WOCl4 adsorbed on bare Si(100), with buckled dimers (p(2×2)), coverage 0.85 per nm², intact by r2SCAN+rVV10 (remark: the program warned about an electronic state; not fully relaxed; at best metastable, as a reacted form is lower in r2SCAN+rVV10) => shortest bond from adsorbate Cl to surface Si 2.27 Å, shortest bond from adsorbate O to surface Si 1.71 Å, largest change in W-Cl bond length on adsorption 0.200 Å, largest change in W-O bond length on adsorption 0.163 Å